Calculated properties

isolated neutral S–Ge atom pair, lowest electronic state found, head-on collision, by centre-of-mass energy by scalar-relativistic Hartree-Fock (remark: not checked against measurements) → distance of closest approach (at 1 eV) 1.611 Å, distance of closest approach (at 3 eV) 1.551 Å, distance of closest approach (at 10 eV) 1.419 Å, distance of closest approach (at 30 eV) 1.226 Å, distance of closest approach (at 100 eV) 0.950 Å, distance of closest approach (at 300 eV) 0.712 Å